* B2 ruthenium aluminide, -1.2% strain applied along the [110] axis: WC+SOC DOS within ~0.2 eV of EF 0.788 states/eV per atom, ⟨vF⟩ 5.470 10⁵ m/s
* MoGaAs (space group I4mm): PBE DOS within ~0.2 eV of EF 0.216 states/eV per atom, ⟨vF⟩ 3.575 10⁵ m/s
* rhombohedral Sb (space group R-3m), +2% biaxial strain in the (0001) plane: r2SCAN+D3(BJ) (remark: doubtful) DOS within ~0.2 eV of EF 0.084 states/eV per atom
* BiSbTe4 (space group #12): PBE DOS within ~0.2 eV of EF 0.551 states/eV per atom
* Nb2C (space group P-3m1): PBE DOS within ~0.2 eV of EF 0.459 states/eV per atom
* YReFe2Si2 (space group Cmmm): LDA DOS within ~0.2 eV of EF 1.087 states/eV per atom, spin polarization P close to the Fermi level -19.53 %, highest spin moment of any atom 1.221 Bohr magnetons
* TaHfN2 (space group P4/mmm): PBE (remark: doubtful) DOS within ~0.2 eV of EF 0.373 states/eV per atom
* AuIn4 (space group #68), +2% equibiaxial strain in (010), other strain components zero: LDA DOS within ~0.2 eV of EF 0.405 states/eV per atom
* NbSeS, ultrathin sheet, constrained to the MoSeS lattice: PBEsol DOS within ~0.2 eV of EF 0.949 states/eV per atom
* niobium dioxide (space group #141): LDA DOS within ~0.2 eV of EF 0.255 states/eV per atom
* SnHgSeTe (space group #25), under uniaxial strain of +4.5% in the [010] direction, other dimensions fixed: LDA (VWN) DOS within ~0.2 eV of EF 0.215 states/eV per atom, ⟨vF⟩ 5.876 10⁵ m/s
* HfMoN2 (space group P-6m2): PBE DOS within ~0.2 eV of EF 0.638 states/eV per atom, ⟨vF⟩ 2.712 10⁵ m/s